| Compound | Symmetry | Case | Functional | Remark | Result |
|---|---|---|---|---|---|
| La4GePTe2 | P2/m | neutral Te-on-P antisite, 32-atom cell | LDA | - | DOS near E_F (about ±0.4 eV) 0.337 states/eV per atom |
| tetragonal IrCo₂Ni intermetallic | #123 | Rh dopant on a Co site (RhCo), substituted fraction x = 1/16 | r2SCAN | - | substitution energy 0.3 eV |
| K2AuBr4 | P4/mmm | Rb substituting for K, 1 in 8 | r2SCAN | - | substitution energy 0.0 eV |
| hexagonal TiNi₇ intermetallic | #187 | neutral Ni-site vacancy (VNi) (site 2 of 3), 24 atoms per supercell | PBEsol | - | DOS near E_F (about ±0.4 eV) 1.386 states/eV per atom; spin polarisation near the Fermi level -19.66 %; net spin magnetization integrated over the cell 3.519 μ_B; maximum local spin moment 0.332 μ_B |
| tetragonal MnFeNi₆ intermetallic | #123 | - | WC | doubtful: it includes the strain energy of another functional's geometry | enthalpy of formation -0.1 eV per atom |
| Cd3Zn5S4Te4 | P3m1 | Bi substituting for Te (site 4 of 4), 1 in 12 | PBEsol | - | substitution energy 1.6 eV |
| hexagonal Sr₂Mg₆Zn₃ intermetallic | #189 | (101̄0)-oriented surface, film thickness 7.4 Å | HSE12s | doubtful: it includes the strain energy of another functional's geometry | E_surf 0.7 J/m^2 |
| Pd3AsSe | C2/m | - | HSE03 | - | calculated E_gap 0.0 eV |
| tetragonal hafnium copper sulfide (Hf₄CuS₈) | #119 | - | mBEEF | - | DOS near E_F (about ±0.4 eV) 0.298 states/eV per atom |
| BeHgS2 | R3m | (11-20) surface, 5.6 Å film | MS-PBEl | - | ionization potential 6.0 eV |
| hexagonal titanium silicide (Ti₂Si₃) | #194 | neutral Si-site vacancy (VSi) (7-fold site), supercell of 40 atoms, under silicon-rich conditions | r2SCAN | - | defect formation energy 2.2 eV |
| orthorhombic Mn₂VCr₃W₂O₁₆ | #44 | - | r2SCAN-L | not the ground state | net magnetization 0.7 Bohr magnetons per atom |
| Mg4IrNiIn2 | P-6m2 | - | SevenNet-0 (machine-learned potential) | - | bulk modulus K 87 GPa |
| tetragonal Nb₂MoNi intermetallic | #123 | - | r2SCAN | - | lattice parameter a 3.221 angstrom; lattice parameter c 5.992 angstrom |
| Ca6Zn5Sn | Immm | - | r2SCAN | - | enthalpy of formation -0.3 eV per atom |
| tetragonal ZrIr₂Cu intermetallic | #123 | - | r2SCAN+SOC | doubtful: it includes the strain energy of another functional's geometry | enthalpy of formation -0.6 eV per atom |
| orthorhombic V₃MnIr₄ intermetallic | #65 | Ru dopant on an Ir site (Ru_Ir) (site 2 of 2), substituted fraction x = 1/16 | PBEsol | - | DOS near E_F (about ±0.4 eV) 0.892 states/eV per atom; spin polarisation near the Fermi level -0.85 %; net spin magnetization integrated over the cell 2.679 μ_B; maximum local spin moment 1.730 μ_B |
| rhombohedral rubidium potassium copper antimonide (RbK₄CuSb₂) | #166 | neutral O interstitial (Oᵢ), 32 atoms per supercell | MS0 | - | calculated maximum bandgap in the neighbourhood of the Fermi energy 1.183 eV; calculated E_LUMO − E_HOMO 1.183 eV |
| monoclinic Cr₂Ag₂SbS₆ | #12 | (010)-oriented surface, film thickness 10.7 Å | PBEsol | - | calculated E_gap 0.4 eV |
| trigonal zinc sulfide (ZnS) | #156 | Si dopant on a S site (SiS) (site 6 of 8), substituted fraction x = 1/24 | SOGGA | doubtful | net spin magnetization integrated over the cell 0.167 μ_B; maximum local spin moment 0.031 μ_B |
| monoclinic zirconium niobium carbide (Zr₅NbC₅) | #12 | - | r2SCAN | - | lattice parameter a 10.41 angstrom; cell parameter along the b axis 4.662 angstrom; lattice parameter c 6.609 angstrom |
| orthorhombic barium copper oxide (Ba₂CuO₃) | #71 | Al dopant on a Cu site (AlCu), substituted fraction x = 1/5 | HSE06 | doubtful: the average over energy may be far from the value at the Fermi level itself, and can even change the other way | DOS near E_F (about ±0.4 eV) 0.094 states/eV per atom |
| orthorhombic titanium zinc nitride (Ti₂ZnN) | #63 | (001)-oriented surface, film thickness 6.2 Å | PBEsol | - | DOS near E_F (about ±0.2 eV) 0.741 states/eV per atom |
| B33 HfPt | Cmcm | neutral Pt-on-Hf antisite, 24-atom cell, Hf-rich | HSE06 | doubtful: it includes the strain energy of another functional's geometry | defect formation energy 4.4 eV |
| Mn3N2 | - | (101) film, about 11 Å thick, with Cd for the outermost Mn | r2SCAN | - | DOS near E_F (about ±0.2 eV) 0.547 states/eV per atom; spin polarisation near the Fermi level 16.76 %; maximum local spin moment 2.983 μ_B |
| TiAl3-type TaPd₃ | - | Nb dopant on a Ta site (NbTa), substituted fraction x = 1/9 | HSE06 | - | DOS near E_F (about ±0.4 eV) 0.286 states/eV per atom |
| monoclinic Cd₆SSe₂Te₃ | #8 | Sb dopant on a Te site (SbTe) (site 2 of 3), Sb doping level: 16.7% | PBEsol | doubtful | net spin magnetization integrated over the cell 0.228 μ_B; maximum local spin moment 0.059 μ_B |
| A15 Nb₃Al | - | Lu dopant on a Nb site (LuNb), Lu doping level: 8.33% | MVS | - | DOS near E_F (about ±0.4 eV) 1.091 states/eV per atom |
| MgTiNb2O8 | C2 | neutral Nb vacancy (4-fold site), 24-atom cell | vdW-DF2 | doubtful: the cell isn't fully relaxed | net spin magnetization integrated over the cell 5 μ_B; maximum local spin moment 0.921 μ_B |
| Ni2GaP | P21/c | (001) surface, 7.8 Å film | r2SCAN+rVV10 | - | E_surf 2.1 J/m^2 |
| tetragonal gold indium tin antimonide (Au₄In₂SnSb) | #139 | Ga dopant on a Sn site (GaSn), substituted fraction x = 1/4 | HSE06 | doubtful | substitution energy -0.1 eV |
| ZrNbSn2Te4Se4 | Pm | - | MACE-MPA-0 (machine-learned potential) | doubtful: it includes the strain energy of another functional's geometry | ΔH_mix relative to ZrNbSn₂Te₈ (Pm) and ZrNbSn₂Se₈ (Pm) -4.575 meV per atom |